Relaxed structures from a DFT study of these cases:
- a 2-atom Zn cluster on Mo(110), with half a layer of O in threefold hollows (2×1)
- a single Zn adatom on Mo(110), with half a layer of O in threefold hollows (2×1)
- a 3-atom Zn cluster on Mo(110), with half a layer of O in threefold hollows (2×1)
- a 4-atom Zn cluster on Mo(110), with half a layer of O in threefold hollows (2×1)
- a 5-atom Zn cluster on Mo(110), with half a layer of O in threefold hollows (2×1)
- a 6-atom Zn cluster on Mo(110), with half a layer of O in threefold hollows (2×1)

They can include metastable forms and reference structures, such as a clean host or a free molecule. Learned potentials proposed many of the starting structures, and made any amorphous part.

A slab (Mo64O8Zn5), relaxed in r2SCAN+rVV10 with the first 32 atoms held:
77
Lattice="10.8912 0 0 -3.6304 10.2683 0 0 0 26.3" pbc="T T F"
Mo 0.908 1.284 2
Mo 3.63 1.284 2
Mo 6.353 1.284 2
Mo 9.076 1.284 2
Mo 0 3.851 2
Mo 2.723 3.851 2
Mo 5.446 3.851 2
Mo 8.168 3.851 2
Mo -0.908 6.418 2
Mo 1.815 6.418 2
Mo 4.538 6.418 2
Mo 7.261 6.418 2
Mo -1.815 8.985 2
Mo 0.908 8.985 2
Mo 3.63 8.985 2
Mo 6.353 8.985 2
Mo 0 0 4.223
Mo 2.723 0 4.223
Mo 5.446 0 4.223
Mo 8.168 0 4.223
Mo -0.908 2.567 4.223
Mo 1.815 2.567 4.223
Mo 4.538 2.567 4.223
Mo 7.261 2.567 4.223
Mo -1.815 5.134 4.223
Mo 0.908 5.134 4.223
Mo 3.63 5.134 4.223
Mo 6.353 5.134 4.223
Mo -2.723 7.701 4.223
Mo 0 7.701 4.223
Mo 2.723 7.701 4.223
Mo 5.446 7.701 4.223
Mo 3.609 1.296 6.423
Mo 9.065 1.295 6.439
Mo 2.711 3.868 6.419
Mo 8.157 3.876 6.432
Mo 1.802 6.44 6.42
Mo 7.246 6.43 6.43
Mo 0.898 9.005 6.428
Mo 6.343 8.997 6.448
Mo 0.886 1.289 6.487
Mo 6.354 1.286 6.475
Mo 0.01 3.871 6.465
Mo 5.45 3.861 6.468
Mo -0.896 6.433 6.46
Mo 4.538 6.421 6.483
Mo -1.839 8.99 6.472
Mo 3.619 8.993 6.485
Mo 7.237 2.496 8.649
Mo 4.396 2.647 8.637
Mo 3.536 5.213 8.622
Mo 2.611 7.778 8.616
Mo 8.059 7.769 8.638
Mo 5.302 0.089 8.675
Mo 10.785 0.122 8.701
Mo 1.805 2.539 8.663
Mo 9.883 2.656 8.663
Mo 0.923 5.095 8.672
Mo 6.386 5.101 8.706
Mo 8.96 5.233 8.663
Mo 0.014 7.657 8.681
Mo 5.464 7.654 8.708
Mo -0.917 10.189 8.651
Mo 4.537 10.215 8.704
O 4.946 6.027 9.823
O -0.448 6.054 9.823
O -1.434 8.565 9.814
O 4.015 8.562 9.821
O 6.766 0.87 9.887
O 0.509 3.493 9.851
O 5.9 3.452 9.901
O 1.494 0.894 9.991
Zn 3.313 1.445 10.788
Zn 8.437 3.756 10.831
Zn 9.447 1.12 10.882
Zn 5.317 2.457 11.618
Zn 7.549 1.754 12.232

A slab (Mo64O8Zn5), relaxed in r2SCAN+rVV10 with the first 32 atoms held:
77
Lattice="10.8912 0 0 -3.6304 10.2683 0 0 0 26.3" pbc="T T F"
Mo 0.908 1.284 2
Mo 3.63 1.284 2
Mo 6.353 1.284 2
Mo 9.076 1.284 2
Mo 0 3.851 2
Mo 2.723 3.851 2
Mo 5.446 3.851 2
Mo 8.168 3.851 2
Mo -0.908 6.418 2
Mo 1.815 6.418 2
Mo 4.538 6.418 2
Mo 7.261 6.418 2
Mo -1.815 8.985 2
Mo 0.908 8.985 2
Mo 3.63 8.985 2
Mo 6.353 8.985 2
Mo 0 0 4.223
Mo 2.723 0 4.223
Mo 5.446 0 4.223
Mo 8.168 0 4.223
Mo -0.908 2.567 4.223
Mo 1.815 2.567 4.223
Mo 4.538 2.567 4.223
Mo 7.261 2.567 4.223
Mo -1.815 5.134 4.223
Mo 0.908 5.134 4.223
Mo 3.63 5.134 4.223
Mo 6.353 5.134 4.223
Mo -2.723 7.701 4.223
Mo 0 7.701 4.223
Mo 2.723 7.701 4.223
Mo 5.446 7.701 4.223
Mo 3.618 1.307 6.414
Mo 9.059 1.298 6.435
Mo 2.705 3.867 6.423
Mo 8.156 3.871 6.449
Mo 1.796 6.425 6.415
Mo 0.891 9.004 6.408
Mo 6.339 9.007 6.437
Mo 0.917 1.297 6.479
Mo 6.35 1.29 6.473
Mo -0.013 3.859 6.491
Mo 5.438 3.859 6.481
Mo -0.909 6.43 6.49
Mo 4.531 6.418 6.469
Mo 7.248 6.43 6.451
Mo -1.813 9 6.481
Mo 3.616 8.985 6.456
Mo 5.353 0.09 8.616
Mo 9.88 2.63 8.649
Mo 4.431 2.663 8.623
Mo 3.514 5.226 8.622
Mo 2.602 7.803 8.581
Mo -0.874 10.25 8.639
Mo 10.758 0.083 8.664
Mo 1.827 2.5 8.692
Mo 7.272 2.533 8.702
Mo 0.932 5.082 8.698
Mo 6.359 5.095 8.732
Mo 8.96 5.215 8.688
Mo 0.03 7.658 8.682
Mo 5.449 7.659 8.668
Mo 8.048 7.8 8.668
Mo 4.535 10.229 8.698
O 6.757 0.901 9.827
O 5.83 3.433 9.832
O 0.421 3.456 9.824
O -0.438 6.028 9.842
O 4.902 6.003 9.947
O 4.005 8.497 9.916
O -1.275 8.642 9.9
O 1.451 0.852 9.959
Zn 7.675 6.224 10.923
Zn 5.933 9.804 11.039
Zn -2.417 9.6 11.293
Zn 4.981 7.395 11.454
Zn 7.087 8.035 12.393

A slab (Mo64O8Zn5), relaxed in RPBE with the first 32 atoms held:
77
Lattice="10.8912 0 0 -3.6304 10.2683 0 0 0 26.3" pbc="T T F"
Mo 0.908 1.284 2
Mo 3.63 1.284 2
Mo 6.353 1.284 2
Mo 9.076 1.284 2
Mo 0 3.851 2
Mo 2.723 3.851 2
Mo 5.446 3.851 2
Mo 8.168 3.851 2
Mo -0.908 6.418 2
Mo 1.815 6.418 2
Mo 4.538 6.418 2
Mo 7.261 6.418 2
Mo -1.815 8.985 2
Mo 0.908 8.985 2
Mo 3.63 8.985 2
Mo 6.353 8.985 2
Mo 0 0 4.223
Mo 2.723 0 4.223
Mo 5.446 0 4.223
Mo 8.168 0 4.223
Mo -0.908 2.567 4.223
Mo 1.815 2.567 4.223
Mo 4.538 2.567 4.223
Mo 7.261 2.567 4.223
Mo -1.815 5.134 4.223
Mo 0.908 5.134 4.223
Mo 3.63 5.134 4.223
Mo 6.353 5.134 4.223
Mo -2.723 7.701 4.223
Mo 0 7.701 4.223
Mo 2.723 7.701 4.223
Mo 5.446 7.701 4.223
Mo 0.897 1.29 6.542
Mo 3.615 1.307 6.471
Mo 6.363 1.28 6.497
Mo 9.068 1.294 6.488
Mo -0.012 3.862 6.546
Mo 2.698 3.864 6.456
Mo 5.455 3.856 6.5
Mo 8.16 3.875 6.477
Mo -0.908 6.437 6.524
Mo 1.794 6.431 6.46
Mo 4.525 6.423 6.517
Mo 7.245 6.441 6.476
Mo -1.814 9.012 6.512
Mo 0.889 9.005 6.463
Mo 3.621 8.984 6.518
Mo 6.34 8.998 6.488
Mo 5.331 0.077 8.704
Mo 7.228 2.502 8.712
Mo 4.401 2.662 8.686
Mo 6.317 5.069 8.716
Mo 3.513 5.214 8.7
Mo 2.62 7.782 8.692
Mo 8.054 7.813 8.728
Mo 10.779 0.094 8.791
Mo 1.824 2.53 8.78
Mo 9.864 2.666 8.772
Mo 0.917 5.101 8.762
Mo 8.958 5.233 8.769
Mo -0.004 7.661 8.76
Mo 5.471 7.651 8.816
Mo -0.913 10.219 8.778
Mo 4.539 10.211 8.78
O 5.889 3.445 9.949
O 4.92 5.994 9.946
O 4.01 8.545 9.946
O 1.349 0.902 9.99
O 6.798 0.856 9.979
O 0.494 3.491 9.968
O -0.399 6.053 9.966
O -1.364 8.592 9.97
Zn 7.574 6.304 11.003
Zn 4.214 1.131 11.129
Zn 9.131 1.273 11.091
Zn 8.287 3.768 11.164
Zn 6.25 2.333 12.223

A slab (Mo64O8Zn5), relaxed in PBEsol with the first 32 atoms held:
77
Lattice="10.8912 0 0 -3.6304 10.2683 0 0 0 26.3" pbc="T T F"
Mo 0.908 1.284 2
Mo 3.63 1.284 2
Mo 6.353 1.284 2
Mo 9.076 1.284 2
Mo 0 3.851 2
Mo 2.723 3.851 2
Mo 5.446 3.851 2
Mo 8.168 3.851 2
Mo -0.908 6.418 2
Mo 1.815 6.418 2
Mo 4.538 6.418 2
Mo 7.261 6.418 2
Mo -1.815 8.985 2
Mo 0.908 8.985 2
Mo 3.63 8.985 2
Mo 6.353 8.985 2
Mo 0 0 4.223
Mo 2.723 0 4.223
Mo 5.446 0 4.223
Mo 8.168 0 4.223
Mo -0.908 2.567 4.223
Mo 1.815 2.567 4.223
Mo 4.538 2.567 4.223
Mo 7.261 2.567 4.223
Mo -1.815 5.134 4.223
Mo 0.908 5.134 4.223
Mo 3.63 5.134 4.223
Mo 6.353 5.134 4.223
Mo -2.723 7.701 4.223
Mo 0 7.701 4.223
Mo 2.723 7.701 4.223
Mo 5.446 7.701 4.223
Mo 3.614 1.308 6.41
Mo 6.359 1.276 6.422
Mo 9.07 1.292 6.422
Mo 2.699 3.863 6.4
Mo 5.452 3.855 6.428
Mo 8.163 3.874 6.408
Mo 1.797 6.43 6.404
Mo 7.246 6.444 6.417
Mo -1.813 9.019 6.439
Mo 0.89 9.002 6.404
Mo 3.618 8.981 6.448
Mo 6.338 9 6.428
Mo 0.892 1.293 6.477
Mo -0.013 3.87 6.474
Mo -0.909 6.443 6.456
Mo 4.521 6.425 6.452
Mo 5.337 0.073 8.581
Mo 7.212 2.491 8.559
Mo 4.405 2.666 8.571
Mo 0.92 5.1 8.641
Mo 6.303 5.051 8.577
Mo 3.523 5.22 8.592
Mo -0.007 7.658 8.637
Mo 2.63 7.779 8.58
Mo 8.066 7.836 8.602
Mo 10.781 0.11 8.684
Mo 1.831 2.527 8.664
Mo 9.876 2.692 8.652
Mo 8.976 5.236 8.655
Mo 5.48 7.647 8.698
Mo -0.916 10.216 8.651
Mo 4.538 10.199 8.652
O 1.355 0.9 9.835
O 6.812 0.851 9.835
O 5.907 3.431 9.808
O 0.5 3.487 9.81
O -0.4 6.047 9.805
O 4.943 5.991 9.795
O 4.027 8.54 9.788
O -1.353 8.591 9.811
Zn 7.517 6.293 10.699
Zn 4.167 1.139 10.842
Zn 8.993 1.363 10.812
Zn 8.231 3.801 10.846
Zn 6.293 2.216 11.692

A slab (Mo64O8Zn5), relaxed in RPBE with the first 32 atoms held:
77
Lattice="10.8912 0 0 -3.6304 10.2683 0 0 0 26.3" pbc="T T F"
Mo 0.908 1.284 2
Mo 3.63 1.284 2
Mo 6.353 1.284 2
Mo 9.076 1.284 2
Mo 0 3.851 2
Mo 2.723 3.851 2
Mo 5.446 3.851 2
Mo 8.168 3.851 2
Mo -0.908 6.418 2
Mo 1.815 6.418 2
Mo 4.538 6.418 2
Mo 7.261 6.418 2
Mo -1.815 8.985 2
Mo 0.908 8.985 2
Mo 3.63 8.985 2
Mo 6.353 8.985 2
Mo 0 0 4.223
Mo 2.723 0 4.223
Mo 5.446 0 4.223
Mo 8.168 0 4.223
Mo -0.908 2.567 4.223
Mo 1.815 2.567 4.223
Mo 4.538 2.567 4.223
Mo 7.261 2.567 4.223
Mo -1.815 5.134 4.223
Mo 0.908 5.134 4.223
Mo 3.63 5.134 4.223
Mo 6.353 5.134 4.223
Mo -2.723 7.701 4.223
Mo 0 7.701 4.223
Mo 2.723 7.701 4.223
Mo 5.446 7.701 4.223
Mo 0.893 1.291 6.53
Mo 3.608 1.295 6.468
Mo 6.356 1.29 6.516
Mo 9.061 1.3 6.485
Mo 0.013 3.86 6.517
Mo 2.708 3.867 6.458
Mo 5.45 3.854 6.509
Mo 8.156 3.873 6.481
Mo -0.899 6.425 6.508
Mo 1.798 6.439 6.458
Mo 4.538 6.42 6.524
Mo 7.243 6.429 6.469
Mo -1.837 8.991 6.517
Mo 0.892 9.005 6.467
Mo 3.619 8.996 6.528
Mo 6.339 8.998 6.482
Mo 4.415 2.681 8.701
Mo 3.531 5.226 8.693
Mo 8.958 5.235 8.735
Mo 2.608 7.788 8.691
Mo 8.054 7.778 8.708
Mo 5.311 0.09 8.753
Mo 10.783 0.118 8.764
Mo 1.821 2.537 8.764
Mo 7.244 2.517 8.761
Mo 9.876 2.657 8.757
Mo 0.914 5.096 8.75
Mo 6.366 5.106 8.782
Mo 0.003 7.661 8.759
Mo 5.45 7.664 8.78
Mo -0.924 10.205 8.75
Mo 4.525 10.225 8.781
O 4.942 6.036 9.936
O -0.44 6.057 9.938
O -1.438 8.558 9.932
O 4.013 8.569 9.937
O 6.768 0.872 9.989
O 0.503 3.494 9.969
O 5.883 3.46 10.01
O 1.439 0.892 10.062
Zn 3.571 1.331 10.951
Zn 9.494 1.017 11.091
Zn 8.326 3.968 11.073
Zn 5.444 2.492 12.137
Zn 7.86 1.917 12.733

A slab (Mo64O8Zn5), relaxed in PBEsol with the first 32 atoms held:
77
Lattice="10.8912 0 0 -3.6304 10.2683 0 0 0 26.3" pbc="T T F"
Mo 0.908 1.284 2
Mo 3.63 1.284 2
Mo 6.353 1.284 2
Mo 9.076 1.284 2
Mo 0 3.851 2
Mo 2.723 3.851 2
Mo 5.446 3.851 2
Mo 8.168 3.851 2
Mo -0.908 6.418 2
Mo 1.815 6.418 2
Mo 4.538 6.418 2
Mo 7.261 6.418 2
Mo -1.815 8.985 2
Mo 0.908 8.985 2
Mo 3.63 8.985 2
Mo 6.353 8.985 2
Mo 0 0 4.223
Mo 2.723 0 4.223
Mo 5.446 0 4.223
Mo 8.168 0 4.223
Mo -0.908 2.567 4.223
Mo 1.815 2.567 4.223
Mo 4.538 2.567 4.223
Mo 7.261 2.567 4.223
Mo -1.815 5.134 4.223
Mo 0.908 5.134 4.223
Mo 3.63 5.134 4.223
Mo 6.353 5.134 4.223
Mo -2.723 7.701 4.223
Mo 0 7.701 4.223
Mo 2.723 7.701 4.223
Mo 5.446 7.701 4.223
Mo 3.608 1.295 6.402
Mo 9.063 1.294 6.422
Mo 0.01 3.87 6.441
Mo 2.711 3.867 6.401
Mo 5.45 3.862 6.445
Mo 8.156 3.877 6.412
Mo -0.898 6.433 6.436
Mo 1.801 6.44 6.4
Mo 7.244 6.431 6.409
Mo -1.843 8.99 6.445
Mo 0.896 9.006 6.409
Mo 6.34 8.998 6.426
Mo 0.885 1.289 6.463
Mo 6.354 1.287 6.45
Mo 4.535 6.421 6.458
Mo 3.616 8.994 6.461
Mo 5.306 0.1 8.637
Mo 1.806 2.538 8.629
Mo 7.225 2.502 8.611
Mo 4.406 2.656 8.595
Mo 9.892 2.67 8.618
Mo 0.915 5.099 8.626
Mo 3.541 5.226 8.58
Mo 8.968 5.243 8.618
Mo 0.004 7.659 8.633
Mo 2.616 7.786 8.576
Mo 8.062 7.78 8.593
Mo -0.93 10.19 8.607
Mo 10.797 0.123 8.657
Mo 6.375 5.105 8.659
Mo 5.451 7.66 8.657
Mo 4.526 10.221 8.662
O 6.772 0.87 9.844
O 0.517 3.494 9.804
O 4.957 6.031 9.776
O -0.438 6.054 9.778
O -1.421 8.558 9.77
O 4.025 8.564 9.777
O 1.472 0.887 9.929
O 5.897 3.462 9.854
Zn 3.378 1.399 10.71
Zn 9.435 1.127 10.807
Zn 8.464 3.756 10.76
Zn 5.319 2.47 11.606
Zn 7.567 1.79 12.189

A slab (Mo64O8Zn6), relaxed in r2SCAN+rVV10 with the first 32 atoms held:
78
Lattice="10.8912 0 0 -3.6304 10.2683 0 0 0 26.3" pbc="T T F"
Mo 0.908 1.284 2
Mo 3.63 1.284 2
Mo 6.353 1.284 2
Mo 9.076 1.284 2
Mo 0 3.851 2
Mo 2.723 3.851 2
Mo 5.446 3.851 2
Mo 8.168 3.851 2
Mo -0.908 6.418 2
Mo 1.815 6.418 2
Mo 4.538 6.418 2
Mo 7.261 6.418 2
Mo -1.815 8.985 2
Mo 0.908 8.985 2
Mo 3.63 8.985 2
Mo 6.353 8.985 2
Mo 0 0 4.223
Mo 2.723 0 4.223
Mo 5.446 0 4.223
Mo 8.168 0 4.223
Mo -0.908 2.567 4.223
Mo 1.815 2.567 4.223
Mo 4.538 2.567 4.223
Mo 7.261 2.567 4.223
Mo -1.815 5.134 4.223
Mo 0.908 5.134 4.223
Mo 3.63 5.134 4.223
Mo 6.353 5.134 4.223
Mo -2.723 7.701 4.223
Mo 0 7.701 4.223
Mo 2.723 7.701 4.223
Mo 5.446 7.701 4.223
Mo 3.614 1.298 6.424
Mo 6.367 1.3 6.446
Mo 9.071 1.298 6.42
Mo 2.712 3.863 6.428
Mo 8.156 3.883 6.435
Mo 1.805 6.432 6.431
Mo 7.247 6.432 6.444
Mo 0.894 9.009 6.432
Mo 6.352 8.998 6.442
Mo 0.902 1.296 6.498
Mo -0.005 3.866 6.463
Mo 5.423 3.867 6.478
Mo -0.904 6.444 6.456
Mo 4.535 6.413 6.477
Mo -1.822 8.993 6.5
Mo 3.626 8.983 6.455
Mo 5.313 0.1 8.619
Mo 7.223 2.49 8.607
Mo 4.426 2.648 8.64
Mo 8.969 5.279 8.649
Mo 4.502 10.194 8.6
Mo 10.768 0.114 8.705
Mo 1.837 2.502 8.694
Mo 9.876 2.652 8.672
Mo 0.881 5.037 8.653
Mo 6.387 5.08 8.735
Mo 3.512 5.204 8.689
Mo -0.034 7.633 8.664
Mo 5.451 7.623 8.69
Mo 2.603 7.779 8.653
Mo 8.047 7.786 8.722
Mo -0.876 10.215 8.726
O 5.858 3.424 9.841
O 1.384 0.895 9.864
O 6.838 0.884 9.857
O 0.472 3.418 9.85
O -0.394 6.006 9.912
O 4.96 5.975 9.86
O -1.382 8.584 9.881
O 4.119 8.587 9.89
Zn 8.413 3.733 10.757
Zn 1.778 6.392 10.779
Zn 9.106 1.275 10.943
Zn 1.347 8.9 10.874
Zn 6.167 9.101 10.872
Zn 3.392 10.084 11.709

A slab (Mo64O8Zn6), relaxed in r2SCAN+rVV10 with the first 32 atoms held:
78
Lattice="10.8912 0 0 -3.6304 10.2683 0 0 0 26.3" pbc="T T F"
Mo 0.908 1.284 2
Mo 3.63 1.284 2
Mo 6.353 1.284 2
Mo 9.076 1.284 2
Mo 0 3.851 2
Mo 2.723 3.851 2
Mo 5.446 3.851 2
Mo 8.168 3.851 2
Mo -0.908 6.418 2
Mo 1.815 6.418 2
Mo 4.538 6.418 2
Mo 7.261 6.418 2
Mo -1.815 8.985 2
Mo 0.908 8.985 2
Mo 3.63 8.985 2
Mo 6.353 8.985 2
Mo 0 0 4.223
Mo 2.723 0 4.223
Mo 5.446 0 4.223
Mo 8.168 0 4.223
Mo -0.908 2.567 4.223
Mo 1.815 2.567 4.223
Mo 4.538 2.567 4.223
Mo 7.261 2.567 4.223
Mo -1.815 5.134 4.223
Mo 0.908 5.134 4.223
Mo 3.63 5.134 4.223
Mo 6.353 5.134 4.223
Mo -2.723 7.701 4.223
Mo 0 7.701 4.223
Mo 2.723 7.701 4.223
Mo 5.446 7.701 4.223
Mo 3.624 1.288 6.45
Mo 9.067 1.307 6.427
Mo 2.713 3.864 6.431
Mo 8.147 3.867 6.419
Mo 1.807 6.447 6.437
Mo 7.248 6.43 6.415
Mo 0.899 9.002 6.441
Mo 6.343 9.011 6.42
Mo 0.899 1.287 6.483
Mo 6.337 1.289 6.479
Mo 0.004 3.858 6.476
Mo 5.423 3.861 6.482
Mo -0.903 6.43 6.467
Mo 4.547 6.443 6.464
Mo -1.822 8.979 6.468
Mo 3.636 9.012 6.467
Mo 10.781 0.087 8.617
Mo 7.251 2.479 8.65
Mo 0.888 5.063 8.648
Mo 8.934 5.206 8.642
Mo 8.072 7.782 8.611
Mo 5.321 0.063 8.716
Mo 1.789 2.518 8.669
Mo 9.835 2.649 8.668
Mo 4.424 2.698 8.685
Mo 6.347 5.1 8.659
Mo 3.538 5.223 8.668
Mo 0.029 7.65 8.715
Mo 5.459 7.656 8.668
Mo 2.6 7.8 8.672
Mo -0.915 10.188 8.696
Mo 4.544 10.218 8.675
O 1.324 0.865 9.848
O 6.787 0.861 9.845
O -1.427 8.535 9.835
O 4.1 8.614 9.828
O 0.414 3.433 9.875
O -0.46 5.997 9.904
O 5.056 6.057 9.854
O 6.072 3.477 9.997
Zn 3.723 1.255 10.822
Zn 7.845 4.027 10.803
Zn 2.187 6.263 10.83
Zn 3.135 3.712 10.922
Zn -1.014 4.976 11.615
Zn 1.223 4.359 12.276

A slab (Mo64O8Zn6), relaxed in RPBE with the first 32 atoms held:
78
Lattice="10.8912 0 0 -3.6304 10.2683 0 0 0 26.3" pbc="T T F"
Mo 0.908 1.284 2
Mo 3.63 1.284 2
Mo 6.353 1.284 2
Mo 9.076 1.284 2
Mo 0 3.851 2
Mo 2.723 3.851 2
Mo 5.446 3.851 2
Mo 8.168 3.851 2
Mo -0.908 6.418 2
Mo 1.815 6.418 2
Mo 4.538 6.418 2
Mo 7.261 6.418 2
Mo -1.815 8.985 2
Mo 0.908 8.985 2
Mo 3.63 8.985 2
Mo 6.353 8.985 2
Mo 0 0 4.223
Mo 2.723 0 4.223
Mo 5.446 0 4.223
Mo 8.168 0 4.223
Mo -0.908 2.567 4.223
Mo 1.815 2.567 4.223
Mo 4.538 2.567 4.223
Mo 7.261 2.567 4.223
Mo -1.815 5.134 4.223
Mo 0.908 5.134 4.223
Mo 3.63 5.134 4.223
Mo 6.353 5.134 4.223
Mo -2.723 7.701 4.223
Mo 0 7.701 4.223
Mo 2.723 7.701 4.223
Mo 5.446 7.701 4.223
Mo 0.896 1.293 6.544
Mo 3.608 1.296 6.461
Mo 6.364 1.294 6.493
Mo 9.065 1.3 6.471
Mo -0.002 3.866 6.512
Mo 2.705 3.864 6.468
Mo 5.425 3.864 6.52
Mo 8.153 3.878 6.472
Mo -0.906 6.438 6.501
Mo 1.801 6.434 6.474
Mo 4.535 6.417 6.521
Mo 7.244 6.43 6.484
Mo -1.822 8.991 6.538
Mo 0.89 9.007 6.472
Mo 3.626 8.984 6.504
Mo 6.344 9.001 6.483
Mo 5.309 0.101 8.695
Mo 7.223 2.504 8.702
Mo 4.419 2.646 8.705
Mo 0.882 5.064 8.748
Mo 3.515 5.205 8.748
Mo 8.96 5.257 8.727
Mo 2.596 7.782 8.732
Mo 4.504 10.2 8.711
Mo 10.767 0.103 8.772
Mo 1.825 2.516 8.766
Mo 9.868 2.667 8.75
Mo 6.373 5.084 8.805
Mo -0.033 7.639 8.75
Mo 5.44 7.638 8.77
Mo 8.047 7.792 8.775
Mo -0.888 10.223 8.788
O 6.812 0.893 9.949
O 5.834 3.426 9.946
O 1.396 0.908 9.969
O 0.483 3.435 9.969
O -0.435 6.018 9.996
O 4.967 5.981 9.97
O -1.379 8.59 9.978
O 4.107 8.586 9.982
Zn 8.46 3.734 10.981
Zn 2.01 6.302 11.025
Zn 1.475 8.894 11.111
Zn 6.435 8.981 11.081
Zn 9.198 1.21 11.16
Zn 6.994 0.031 12.19

A slab (Mo64O8Zn6), relaxed in PBEsol with the first 32 atoms held:
78
Lattice="10.8912 0 0 -3.6304 10.2683 0 0 0 26.3" pbc="T T F"
Mo 0.908 1.284 2
Mo 3.63 1.284 2
Mo 6.353 1.284 2
Mo 9.076 1.284 2
Mo 0 3.851 2
Mo 2.723 3.851 2
Mo 5.446 3.851 2
Mo 8.168 3.851 2
Mo -0.908 6.418 2
Mo 1.815 6.418 2
Mo 4.538 6.418 2
Mo 7.261 6.418 2
Mo -1.815 8.985 2
Mo 0.908 8.985 2
Mo 3.63 8.985 2
Mo 6.353 8.985 2
Mo 0 0 4.223
Mo 2.723 0 4.223
Mo 5.446 0 4.223
Mo 8.168 0 4.223
Mo -0.908 2.567 4.223
Mo 1.815 2.567 4.223
Mo 4.538 2.567 4.223
Mo 7.261 2.567 4.223
Mo -1.815 5.134 4.223
Mo 0.908 5.134 4.223
Mo 3.63 5.134 4.223
Mo 6.353 5.134 4.223
Mo -2.723 7.701 4.223
Mo 0 7.701 4.223
Mo 2.723 7.701 4.223
Mo 5.446 7.701 4.223
Mo 3.612 1.298 6.405
Mo 6.363 1.296 6.421
Mo 9.07 1.299 6.399
Mo -0.006 3.866 6.44
Mo 2.709 3.862 6.41
Mo 8.155 3.88 6.415
Mo -0.906 6.445 6.432
Mo 1.8 6.429 6.411
Mo 7.246 6.432 6.425
Mo 0.891 9.009 6.411
Mo 3.625 8.982 6.426
Mo 6.348 8.997 6.42
Mo 0.9 1.298 6.473
Mo 5.423 3.867 6.458
Mo 4.534 6.413 6.451
Mo -1.824 8.993 6.48
Mo 5.319 0.111 8.581
Mo 7.207 2.486 8.566
Mo 4.428 2.654 8.601
Mo 9.883 2.663 8.636
Mo 0.871 5.05 8.619
Mo 3.523 5.205 8.639
Mo 8.975 5.282 8.604
Mo -0.039 7.639 8.632
Mo 5.441 7.623 8.648
Mo 2.61 7.791 8.593
Mo 4.492 10.194 8.561
Mo 10.779 0.124 8.652
Mo 1.828 2.51 8.651
Mo 6.383 5.081 8.695
Mo 8.048 7.803 8.679
Mo -0.882 10.219 8.685
O 1.392 0.899 9.818
O 6.83 0.876 9.814
O 0.484 3.428 9.811
O 5.859 3.425 9.799
O 4.971 5.971 9.815
O -1.383 8.587 9.836
O 4.113 8.583 9.834
O -0.425 6.013 9.851
Zn 8.42 3.725 10.687
Zn 1.906 6.369 10.719
Zn 9.143 1.249 10.848
Zn 1.426 8.883 10.823
Zn 6.26 9.074 10.809
Zn 3.534 9.982 11.688

A slab (Mo64O8Zn6), relaxed in RPBE with the first 32 atoms held:
78
Lattice="10.8912 0 0 -3.6304 10.2683 0 0 0 26.3" pbc="T T F"
Mo 0.908 1.284 2
Mo 3.63 1.284 2
Mo 6.353 1.284 2
Mo 9.076 1.284 2
Mo 0 3.851 2
Mo 2.723 3.851 2
Mo 5.446 3.851 2
Mo 8.168 3.851 2
Mo -0.908 6.418 2
Mo 1.815 6.418 2
Mo 4.538 6.418 2
Mo 7.261 6.418 2
Mo -1.815 8.985 2
Mo 0.908 8.985 2
Mo 3.63 8.985 2
Mo 6.353 8.985 2
Mo 0 0 4.223
Mo 2.723 0 4.223
Mo 5.446 0 4.223
Mo 8.168 0 4.223
Mo -0.908 2.567 4.223
Mo 1.815 2.567 4.223
Mo 4.538 2.567 4.223
Mo 7.261 2.567 4.223
Mo -1.815 5.134 4.223
Mo 0.908 5.134 4.223
Mo 3.63 5.134 4.223
Mo 6.353 5.134 4.223
Mo -2.723 7.701 4.223
Mo 0 7.701 4.223
Mo 2.723 7.701 4.223
Mo 5.446 7.701 4.223
Mo 0.901 1.286 6.523
Mo 3.622 1.289 6.494
Mo 6.338 1.29 6.523
Mo 9.061 1.307 6.465
Mo 0.004 3.857 6.52
Mo 2.71 3.865 6.48
Mo 5.424 3.858 6.532
Mo 8.143 3.868 6.461
Mo -0.901 6.426 6.51
Mo 1.805 6.443 6.484
Mo 4.549 6.432 6.512
Mo 7.246 6.43 6.454
Mo -1.815 8.982 6.515
Mo 0.896 9.003 6.478
Mo 3.634 9.005 6.512
Mo 6.338 9.008 6.453
Mo 10.776 0.089 8.683
Mo 7.246 2.498 8.742
Mo 9.836 2.658 8.733
Mo 8.946 5.221 8.72
Mo 5.452 7.656 8.742
Mo 2.602 7.797 8.74
Mo 8.071 7.791 8.681
Mo 4.539 10.223 8.749
Mo 5.33 0.062 8.776
Mo 1.787 2.515 8.758
Mo 4.411 2.683 8.768
Mo 0.886 5.077 8.75
Mo 6.354 5.098 8.755
Mo 3.527 5.215 8.758
Mo 0.012 7.647 8.791
Mo -0.919 10.204 8.784
O -1.43 8.545 9.947
O 4.114 8.62 9.939
O 1.3 0.862 9.951
O 6.795 0.864 9.958
O 0.41 3.431 9.971
O -0.464 6.004 10.02
O 5.065 6.063 9.971
O 6.053 3.479 10.103
Zn 7.935 4.027 10.983
Zn 2.206 6.367 11.029
Zn 3.892 1.156 11.052
Zn 3.166 3.669 11.145
Zn -0.964 5.003 12.043
Zn 1.406 4.537 12.735
